Calculated properties

Q: What does B3LYP give for CaGe3Se4 (space group P1, triclinic)?
A: The ε_inf is 8.02, the frequency of the softest optical mode at the Brillouin-zone center is 59 cm⁻¹ and the highest zone-centre vibrational frequency including the LO shift is 222 cm⁻¹.

Q: What does HSE06, on the structure from r²SCAN give for Gd5Sc3O12 (space group P21/c)?
A: The ε_inf is 4.18.